Simulation summary

When the Ia-3 phase of In2O3 with niobium incorporated at 1.56% of its indium sites (4.8×10²⁰ dopants per cm³) (periodic supercell, dopant charge state q = 0, site next to 6 O, undoped r2SCAN cell parameters, site point group 2, SOC not included) is calculated with r²SCAN (remark: not checked against measurements), the E_F − E_CBM of the pure host at equal electron concentration with a homogeneous compensating background charge is 1.212 eV.

We ran LAK on r2SCAN geometries on Si-doped GaAlAs2 (P-4m2, 1.4×10²¹ cm⁻³, 12.5% of Al sites substituted) (ordered alloy, periodically repeated neutral dopants, lattice constants fixed at the undoped r2SCAN values, no SOC) (remark: not checked against measurements; the sampled k-points may miss some valleys) and found that its E_F − E_CBM of the pure host at equal electron concentration with a homogeneous compensating background charge is 0.496 eV.

We ran LAK on r2SCAN geometries on yttrium-doped cubic-phase SrTiO3 (Pm-3m) (Y on 3.7% of Sr sites, 6.2×10²⁰ Y atoms per cm³) (periodically doped with neutral impurities, r2SCAN cell parameters from before doping, excluding SOC) (remark: not checked against measurements; forms that distort the whole host were lower) and found that its Fermi level position above the conduction band edge of the undoped host in the rigid-band approximation (RBA) at the same electron count is 0.108 eV and its density of states at the Fermi energy for a rigid-band model of the pristine host with equal electron density is 9.5e+21 per eV per cm³.

When MgZnO2 (Pmc21) with 6.25% of the O sites occupied by F (2.6×10²¹ cm⁻³) (ordered alloy, periodic array of neutral dopants, site beside 2 Mg and 2 Zn, at the undoped r2SCAN lattice, site symmetry m, no spin-orbit coupling) is calculated with TASK on r2SCAN geometries (remark: not checked against measurements; another form is close in energy, and other methods may prefer it), the Fermi energy E_F above the conduction-band minimum (CBM) is 1.461 eV.

When Zn2SnO4 (P4122) with 6.25% Ce substitution for Zn (1.5×10²¹ cm⁻³) (periodic supercell, dopant charge state q = 0, site next to 4 O, undoped r2SCAN cell parameters, site point group 2, SOC not included) is calculated with HSE06 on r2SCAN geometries (remark: not checked against measurements), the Fermi energy E_F above the conduction-band minimum (CBM) is 1.375 eV.

We ran TASK on r2SCAN geometries on Zn2SnO4 (P4122) with 6.25% Al substitution for Zn (1.5×10²¹ cm⁻³) (periodic supercell, dopant charge state q = 0, site next to 6 O, undoped r2SCAN cell parameters, site point group 2, SOC not included) (remark: not checked against measurements) and found that its Fermi energy E_F above the conduction-band minimum (CBM) is 1.265 eV.

We ran LAK on r2SCAN geometries on Sn-doped α-Ga2O3 (R-3c) with 3.12% of the Ga sites substituted (1.3×10²¹ cm⁻³) (periodically doped with neutral impurities, r2SCAN cell parameters from before doping, excluding SOC) (remark: not checked against measurements) and found that its E_F − E_CBM of the pure host at equal electron concentration with a homogeneous compensating background charge is 1.261 eV.